Formula & Space group & System & Method & Remark & Result \\
\hline
low quartz (SiO2) & - & Sc_Si, charge +1, spin 1, about C1 symmetry, nucleus: O with 2 Si at 1.61 Å, 2.57 Å from the atom with the most spin & HSE06 & a lower, rearranged state exists & isotropic ¹⁷O hyperfine coupling a -9.27 MHz; axial ¹⁷O hyperfine coupling b (A∥ = a + 2b) -2.45 MHz; quadrupole coupling eQVzz/h of ¹⁷O -5.35 MHz; field-gradient asymmetry η 0.27; net spin on the atom (in its Voronoi cell) 0.026 electrons; net s spin on the atom (in its PAW sphere) 0.002 electrons \\
ordered Hf0.5Zr0.5O2 & Pc, monoclinic & Ti_Hf, polar orthorhombic phase, Hf and Zr in alternate (001) planes, charge +2, spin 1, about C1 symmetry, nucleus: O with 2 Zr at 2.02 to 2.26 Å and 1 Hf at 2.12 Å, 2.68 Å from the atom with the most spin & r2SCAN on HSE06 geometries & a lower, rearranged state exists; in a test radical the isotropic part was over 25% off the all-electron value & isotropic ¹⁷O hyperfine coupling a -5.99 MHz; axial ¹⁷O hyperfine coupling b (A∥ = a + 2b) -5.47 MHz \\
monoclinic HfO2 & P21/c & interstitial Ru, charge +3, spin 1/2, about Ci symmetry, nucleus: O with 1 Ru at 2.01 Å and 3 Hf at 2.13 to 2.22 Å, 2.01 Å from the atom with the most spin, mean of 2 alike & DD-PBE0 on HSE06 geometries & - & isotropic ¹⁷O hyperfine coupling a -2.93 MHz; axial ¹⁷O hyperfine coupling b (A∥ = a + 2b) -6.85 MHz; quadrupole coupling eQVzz/h of ¹⁷O -4.09 MHz; net spin on the atom (in its Voronoi cell) 0.035 electrons \\
α-Al2O3 & - & Sb_Al, charge +1, spin 1/2, about C3 symmetry, nucleus: O with 4 Al at 1.84 to 2.00 Å, 4.2 Å from the atom with the most spin, mean of 3 alike & PBEsol on HSE06 geometries & this charge is never the stable one & isotropic ¹⁷O hyperfine coupling a -6.78 MHz; axial ¹⁷O hyperfine coupling b (A∥ = a + 2b) -1.42 MHz; net spin on the atom (in its Voronoi cell) 0.009 electrons \\
monoclinic indium gallium zinc oxide & P2/m & Tc atom occupying a Ga lattice site, Ga and Zn ordered in rows, charge +2, spin 1, about Cs symmetry, nucleus: O with 1 Tc at 1.83 Å, 1 Ga at 2.01 Å and 1 Zn at 2.11 Å, 1.83 Å from the atom with the most spin, mean of 2 alike & DD-PBE0 on HSE06 geometries & - & isotropic ¹⁷O hyperfine coupling a -4.07 MHz; axial ¹⁷O hyperfine coupling b (A∥ = a + 2b) -10.0 MHz; quadrupole coupling eQVzz/h of ¹⁷O 6.11 MHz; net spin on the atom (in its Voronoi cell) 0.099 electrons \\